Calculated properties

CF4 adsorbed on amorphous Al2O3 with 7.2 F per nm², molecularly adsorbed at 0.90 per nm² by r2SCAN+rVV10 (remark: one small patch, and a learned potential made the glass; the surface is metastable, as it has a lower form) => shortest interfacial F-Al bond, adsorbate F to substrate Al 2.22 Å, largest change in d(C–F) from the free to the adsorbed molecule 0.055 Å
Ir(C2H5)F5 adsorbed on Al/Ir-terminated IrAl(110) by rev-vdW-DF2 => nearest-neighbour F_ads–Al_surf distance 1.74 Å, nearest-neighbour F_ads–Ir_surf distance 2.26 Å, iridium–carbon bond length in the adsorbate 2.04 Å, intramolecular C–C bond length of the adsorbed species 1.52 Å, maximum Ir–F bond distance in the adsorbate 2.36 Å
Al(CH3)3F on Al-terminated Al3Ti(110) by rev-vdW-DF2 => nearest-neighbour F_ads–Al_surf distance 1.81 Å, maximum Al–C bond distance in the adsorbate 2.03 Å, aluminum–fluorine bond length in the adsorbate 1.90 Å
adsorbed XeF2 on clean NiAl(110), coverage 1.08 per nm², reacted: split into Xe (unbound) and 2 × F (on Al), 2 Xe-F bonds opened by rev-vdW-DF2 => shortest interfacial F-Al bond, adsorbate F to substrate Al 1.89 Å